DFT results

* RbAlC2O6 (R-3): DFT-PBEsol Voigt–Reuss–Hill shear modulus 34.87 GPa, Young's modulus (Voigt–Reuss–Hill average) 88.53 GPa, single-crystal elastic constant C11 179.8 GPa, single-crystal elastic constant C12 32.71 GPa, single-crystal elastic constant C13 38.04 GPa
* Au4In2La (I4/mmm): vdW-DF2 density of states within about 0.2 eV of the Fermi energy 0.512 states/eV per atom
* thiogallate-type Al2CdS4: PET-OMAD-S (machine-learned potential) single-crystal elastic constant C44 31.65 GPa, Poisson's ratio from the Hill-averaged bulk and shear moduli 0.264, longitudinal wave speed cL in a polycrystal 4.735 km/s, transverse wave speed cT in a polycrystalline solid 2.681 km/s, Debye temperature ΘD from the average sound velocity 316.4 K
* AuLaSi (Pmmm): DFT-PBEsol lowest zone-center optical phonon frequency (negative if imaginary) 66.02 cm^-1, e-ph coupling constant 0.464, electronic MFP λe (T = 300 K) 7.178 nm
* CdZn6Se7 (R3m): DFT-PBEsol (remark: doubtful) mean electronic dielectric constant ε∞ 7.590, Tr(κL)/3 at 300 K 7.310 W/(m·K), in-plane (⊥ c) lattice thermal conductivity at 300 K 7.989 W/(m·K), lattice thermal conductivity κL along c at 300 K 5.953 W/(m·K), orientation-averaged phonon thermal conductivity at 300 K for isotopically pure material 7.557 W/(m·K), mean long-wavelength refractive index 2.755
* K2Mg3GeP4 (C222): DD-r2SCANH calculated VBM–CBM gap 1.96 eV
* Pd3Ti2 (C2/m): AM05+SOC density of states within about 0.2 eV of the Fermi energy 1.043 states/eV per atom
* Al2AsInP2 (I-4m2): DFT (r2SCAN) direction-averaged hole mass mh (harmonic mean) 0.283 m_0
* Ag4BrCl3 (I-42m): GFN1-xTB (tight binding) calculated minimum vertical band gap 2.643 eV
* BiK2S3SeY (Pm): DFT-PBEsol formation energy from the elements -1.36 eV/atom
* Ba2CdO6Se (Fm-3m): hybrid DFT (HSE06) calculated VBM–CBM gap 1.80 eV
* CsCl-type AlIr, -2.25% [001] uniaxial strain: PET-OMat-S (machine-learned potential) mean atomic volume 13.6 A^3/atom
* CuTa2W (Fm-3m): DFT-PBEsol (remark: without LO-TO splitting) highest-frequency Γ mode without LO–TO splitting 186 cm^-1
* BaSrAgAuO4 (P-1): DFT-PBEsol (remark: doubtful) mean electronic dielectric constant ε∞ 8.189, mean long-wavelength refractive index 2.862
* As2Hg3I2 (C2/m), P = 2 GPa: r2SCAN+D3(BJ) mean atomic volume 29.1 A^3/atom
* InMg2Sr (F-43m): DFT (LDA) lowest zone-center optical phonon frequency (negative if imaginary) 118.9 cm^-1